B3LYP-D4/C-PCM with 12 explicit outer waters run on [Al(HO2)2(H2O)4]⁺ in aqueous solution, octahedral, singlet, ligand bound by 2 O, protonated at O ×2; ligand, in any protonation state: peroxide finished: average distance from aluminum to the oxygen donor atoms of the ligand = 1.897 angstrom, average Al–Ow bond distance = 1.936 angstrom, number of H-bonds donated to outer-shell waters = 9, number of hydrogen bonds accepted from outer-sphere water molecules = 5
ωB97M-V/SMD//B3LYP-D4 with no outer waters run on aqueous-phase [Cu(C6H5N3)(H2O)5]2+, octahedral, doublet, ligand bound by 1 ring N, protonated at ring N; ligand, in any protonation state: benzotriazole (remark: a structure keeps a stray imaginary mode) finished: IAO charge on Cu = 1.45 e, intrinsic atomic orbital charge on the benzotriazole ligand = 0.18 e, mean net charge per inner-sphere water molecule in the intrinsic atomic orbital basis = 0.07 e, highest IAO charge on any H atom = 0.442 e, electron spin population at the copper centre = 0.79
HSE06 on r2SCAN geometries run on amorphous ternary oxide containing indium and gallium in a mole ratio of 1 to 1, O atom (bonded to 3 In; to 3 In and 1 Ga without the defect; 3.84 Å from the defect) at an O vacancy (charge +2; the missing O was bonded to 3 In; nearest metals In at 1.9 Å, In at 2.3 Å, In at 2.4 Å, In at 3.1 Å and Ga at 3.2 Å) (remark: such values missed their lab check; a learned potential made the glass) finished: ¹⁷O quadrupolar coupling constant C_Q = 4.69 MHz
DFT-r2SCAN run on amorphous InGaZnO4 of low density (5.24 g/cm³), In atom (with a share of the trapped electrons; neighbours O at 2.08, 2.21 and 2.25 Å; nearest metal Zn at 2.66 Å; 2.96 Å from the defect) at interstitial H (charge -1; as a hydroxyl; nearest metals Ga at 2.5 Å, In at 2.6 Å, In at 2.9 Å, Ga at 2.9 Å and In at 3.0 Å) (remark: such values missed their lab check, which had only other elements; a learned potential made the glass; metals trap two of the electrons, and in HSE06 such forms are almost never as stable as charge +1; includes a lasting rearrangement of the glass) finished: C_Q (e²qQ/h) of ¹¹⁵In = -431 MHz, η (EFG) = 0.25
r2SCAN on r2SCAN+rVV10 geometries run on α-cristobalite SiO2(101) with 4.9 single silanols per nm², N atom (in C6H20HfLaN3O2; bonded to 2 C and Hf; one of 2 alike) of the adsorbed product of the step La-O-H* + Hf(NMe2)4 → La-O-Hf(NMe2)3* + HNMe2 (earlier: LaCp3 binds at O-H and loses Cp as CpH, then H2O replaces the grafted group's Cp with OH, releasing CpH (twice)), coverage 0.61 per nm² (remark: the product may have lower forms) finished: atoms-in-molecules (AIM) charge on N in the ground state = -1.32 e
DFT-r2SCAN run on SiC (P63mc, no. 186), (6,2) 2SSF on (0001), polytype 4H, Zhdanov numbers along the outward normal of the Si face, biaxially stretched by 2% in-plane finished: excess volume per unit fault area, ΔV/A = -0.016 angstrom, fault-induced potential step ΔV (electron potential energy), crossing towards the cation face = -0.298 eV
transition-state theory with Eckart tunneling on r2SCAN-D4//ωB97X-D3(BJ) run on vapor-phase conversion of HfCl4 and SiCl3 into HfCl3 and SiCl4 by an abstraction mechanism (remark: not checked against measurements; strong spin-orbit coupling is left out) finished: log10(k∞/cm³ molecule⁻¹ s⁻¹) at 100 °C = -19.3, log10(k∞/cm³ molecule⁻¹ s⁻¹) at 200 °C = -18.4, log10(k∞/cm³ molecule⁻¹ s⁻¹) at 300 °C = -17.7, log10(k∞/cm³ molecule⁻¹ s⁻¹) at 400 °C = -17.3
r2SCAN+rVV10 run on polar Pca2₁ ZrO2 with cation-site fractions of 12.5% Sc and 12.5% Nb, zero stress, one Zr24Sc4Nb4O64 special quasirandom structure (SQS) finished: mean BEC of Sc = 4.07 e, mean BEC of Zr = 5.41 e, mean BEC of Nb = 6.29 e, mean BEC of O = -2.68 e
PBEsol on r2SCAN geometries run on TiAl3 (I4/mmm, no. 139), Li dissolved, chemical potentials bounded by the elemental phases or spontaneous vacancy formation, competing compounds not considered (remark: the same calculation in r2SCAN missed its lab check; this route is in doubt) finished: equilibrium activation energy for diffusion by the Al vacancy mechanism, relative to its most stable site (Ti-rich limit) = 2.82 eV, activation energy for Al-vacancy-mediated diffusion at equilibrium under Al-rich conditions, referenced to the most stable site = 4.59 eV
ωB97M-V//ωB97X-D3(BJ) run on gas-phase dissociative ionization e⁻ + Mo(C4H6) → Mo + 1,3-C4H6⁺ + 2 e⁻, ligand: butadiene (remark: not checked against measurements; a ground state's spin is unsure) finished: thermodynamic threshold (T = 0 K) = 9.92 eV
HSE06-D3(BJ)//r2SCAN+rVV10 run on amorphous Si3N4 with 4.3 F and 4.3 NH per nm², etch step (*N)SiF3 + HCl(g) → *NH + SiClF3(g) (HCl breaking the last Si-N back bond; once the site has reacted with 2 HF), at the Si that starts bonded to F at 1.57, F at 1.57, F at 1.58 and N at 1.68 Å, whose 1.68 Å bond breaks, 1.16 nm² cell (remark: not checked against measurements; its edge-sharing tetrahedra may be unusually reactive; one patch of a glass that a learned potential made; one site of one small amorphous model; the reference surface relaxed to a lower form; the surface is metastable, as it has a lower form) finished: overall reaction energy (isolated reactants to isolated products) = 0.22 eV, ΔE_rxn from isolated reactants to adsorbed products (before desorption) = -0.18 eV, desorption energy of the gas-phase product = 0.40 eV
LC-ωPBE-D3(BJ)/SMD//B3LYP-D4 with no outer waters run on reaction [InCl3(H2O)3] (distorted octahedral, S = 0) → [InCl3(H2O)2] (trigonal bipyramidal, S = 0) in water, balanced with H2O(l) (remark: not checked against measurements) finished: standard Gibbs energy change at 25 °C = -2.0 kJ mol⁻¹
CCSD(T)//ωB97X-D3(BJ) run on the gas-phase dissociative ionization e⁻ + GeH2(OH2) → GeH2⁺ (as loosely held pieces) + H2O + 2 e⁻ (remark: not checked against measurements) finished: thermodynamic threshold (T = 0 K) = 9.33 eV
DFT-r2SCAN run on Ru (P63/mmc), cleavage through a sheet of interstitial F in the (0001) plane, 3.95 F per nm² or 1 per 4 primitive cells of the plane, neutral cell, cut between atomic planes 2.13 Å apart finished: normal traction Tn at rigid opening δ = 0.25 Å = 23.3 GPa, normal traction Tn at rigid opening δ = 0.45 Å = 26.4 GPa, normal traction Tn at rigid opening δ = 0.65 Å = 23.5 GPa, normal traction Tn at rigid opening δ = 0.9 Å = 19.6 GPa, normal traction Tn at rigid opening δ = 1.4 Å = 11.7 GPa, normal traction Tn at rigid opening δ = 2.2 Å = 4.08 GPa
DFT-r2SCAN run on Cu impurity at the Σ9 (221)[1-10] symmetric tilt grain boundary in face-centered cubic Al, X_Al substitutional at the GB, distance to GB plane 0.6 Å, one X atom per 0.96 nm² (remark: this method missed its lab check) finished: impurity segregation energy with respect to the substitutional position in bulk Al (negative = attractive) = -0.21 eV
rev-vdW-DF2 run on AlH2I on the Al/Sc-terminated (111) surface of Al3Sc (remark: this method missed its lab check on binding energies; some starts fell apart, so it may be short-lived) finished: adsorption Gibbs free energy ΔG_ads(T, p) at T = 200 °C and p = 10 Pa, harmonic approximation = -0.64 eV, adsorption Gibbs free energy ΔG_ads(T, p) at T = 300 °C and p = 10 Pa, harmonic approximation = -0.39 eV, adsorption Gibbs free energy ΔG_ads(T, p) at T = 400 °C and p = 10 Pa, harmonic approximation = -0.13 eV
RPBE//rev-vdW-DF2 run on SiCl adsorbed on Si-terminated hexagonal MoSi2(10-11) (remark: the same calculation in rev-vdW-DF2 missed its lab check) finished: formation energy relative to SiH4(g), HCl(g) and H2(g) = -1.22 eV
r2SCAN ΔSCF on r2SCAN+rVV10 geometries run on bare Rh(111), O atom (bonded to H and O) of intact adsorbed H2O2, coverage 1.01 per nm² (remark: at best metastable, as a reacted form is lower) finished: binding energy of the O 1s photoemission line (zero at the Fermi level, calibrated using one measured line) = 531.74 eV
r2SCAN on r2SCAN+rVV10 geometries run on Si-terminated bare CoSi2(111) surface (outermost trilayer Si-Co-Si), surface Si atom (bonded to 3 Co and 2 Si, and to 2 O of the adsorbate; 0.1 Å above the adsorbate-free surface's top heavy atom) beside intact adsorbed O3, at a coverage of 0.91/nm² (remark: at best metastable, as a reacted form is lower) finished: atoms-in-molecules (AIM) charge on Si in the ground state = 1.57 e, Bader charge of Si with the core hole (hole charge included) = 0.80 e
r2SCAN + a Boltzmann size-effect model run on Ag2ScAl (Fm-3m), (001) top surface, current along [110], single crystal with fully diffuse surfaces (remark: not checked against measurements; its bulk resistivity comes from a calculation that missed its lab check) finished: ρ_film (5 nm, 295 K) = 27.0 micro-ohm cm, ρ_film (10 nm, 295 K) = 22.2 micro-ohm cm, ρ_film (20 nm, 295 K) = 19.7 micro-ohm cm
CCSD(T)//PBE0-D3(BJ) run on gas-phase reaction InH2Br → InH + HBr (remark: not checked against measurements) finished: 298 K reaction enthalpy = 130.6 kJ mol⁻¹
r2SCAN+rVV10 run on OH/H-terminated Si(100)-(2×1) (one of each per dimer, all OH on the same side of the dimer row), surface Si atom (bonded to H and 2 Si, and to O of the adsorbate; 1.4 Å below the adsorbate-free surface's top heavy atom) beside reacted N2O (split into N2 (with no bond to the surface) and O (on Si)), at a coverage of 0.85/nm² (remark: other products may be lower) finished: d(Si–H) = 1.49 angstrom, interatomic distance between bonded Si atoms = 2.35 angstrom, Si–O bond length to the adsorbate = 1.66 angstrom
DFT (LDA) run on cubic zinc-blende AlN with 25% of the cations substituted by Zn and 25% by Zr, zero stress, one Al24Zn12Zr12N48 special quasirandom structure (SQS) (remark: not checked against measurements) finished: energy referenced to the wurtzite polymorph = 59.3 meV per formula unit
r2SCAN+rVV10 run on clean (001) surface of C54-TiSi2, bis(acetylacetonato)dioxomolybdenum adsorbed, lateral cell area: 1.57 nm² (remark: not checked against measurements; includes a rearrangement of the surface; the slab has a lower form) finished: energy of molecular adsorption, with negative values meaning bound = -4.74 eV